Calculated properties

formula; space group; case; method; remark; electron affinity [eV]
ScTl5S4; C2/m; sheet, 2 layers; DFT-HSE06; -; 3.62
HgB2C8N8; P-3m1; sheet, 2 layers; r2SCAN+D3(BJ); -; 5.04
Cd2Zn3S4Se; Imm2; (100) surface, 3.9 Å film; HISS; -; 3.13
BiSn3LiTe5; -; (11-20)-cut slab, about 9 Å thick (on the ordered crystal's own axes), with Pb for the outermost Sn; HSE03; -; 3.75
Na2KP(1 0 0) surface; #59; 14.7 Å film; HSE12; -; 2.69
B4CO4; -; (110)-cut slab, about 12 Å thick (on the ordered crystal's own axes), with Se for the outermost O; BLYP; -; 3.48
In2ScYN4(1 0 0) surface; #119; 11.8 Å film; vdW-DF3-opt1; -; 3.35
Sn3Ba2O8(1 1 0) surface; #12; 5.7 Å film; HSE12; -; 2.10
Al2In3P3As2(1 0 0) surface; #44; 4.1 Å film; DFT-PBEsol; -; 3.84
TlZnCl3; C2/m; (001) surface, 4.9 Å film; HSE12; -; 2.32
vacancy-ordered double perovskite ZrRb2Cl6(1 1 1) surface; -; 11.7 Å film; DFT-r2SCAN; -; 3.16
CrSCl; Pmmn; sheet, 2 layers; DFT-r2SCAN; -; 5.83
BiNiO4(1 1 0) surface; #109; 4.7 Å film; DFT-PBEsol; -; 6.33
In4RbI5; -; (100)-cut slab, about 11 Å thick ({310} on the underlying cubic axes), with Li for the outermost In; mTASK; -; 1.11
Sn3S4Se2; -; atomically thin sheet; DFT-PBEsol; -; 5.22
KAsF6(11-20) surface; #166; 11.2 Å film; DFT-PBEsol; -; 4.19
MgInBr3; Pnma; (001) surface, 7.6 Å film; DFT-PBEsol; -; 2.96
ordered WS1.5Te0.5; #8; atomically thin sheet, 1 layer; r2SCAN+D3(BJ); doubtful; 4.31
MgCd2S3; Cmc21; (100) surface, 6.1 Å film; DFT-r2SCAN; -; 3.59
ordered MoSe1.6Te0.4; -; neutral Te-on-Se antisite (Te_Se) (site 4 of 8) in a sheet, 30-atom cell; DFT-r2SCAN; doubtful; 3.86
Cr2TeO6; -; (001) film, about 9 Å thick; DFT-r2SCAN; -; 6.03
Sn2TeS6; P-31m; sheet, 2 layers; TM; -; 4.85
ordered Hg0.25Zn0.75S(11-20) surface; #156; 5.8 Å film; HISS; -; 3.50
Zr2HfS3Se3; #146; atomically thin sheet, 1 layer; DFT (LDA); doubtful; 5.43
Ga3N2P; Cmc21; (110) surface, 10.2 Å film; DFT-HSE06; -; 3.65
Si2GeSn; Ama2; (100) surface, 12.1 Å film, hydrogen-capped; sX-LDA; -; 3.82
BiTlNaRb; -; (11-20)-cut slab, about 11 Å thick (on the ordered crystal's own axes); DFT-r2SCAN; -; 2.20
LaNa3Cl6(11-20) surface; #148; 10.5 Å film; mBEEF; -; 3.56
VMg2I6; #12; atomically thin sheet, 1 layer; r2SCAN+D3(BJ); -; 3.09
Si-I(3 1 1) surface; -; 9.8 Å film, hydrogen-capped; DFT (LDA); -; 3.88
SnPt3S8; P2/m; sheet, 3 layers; DFT (LDA); -; 5.06
Ga2InTe4(1 0 1) surface; #121; 10.9 Å film; AM05; -; 4.47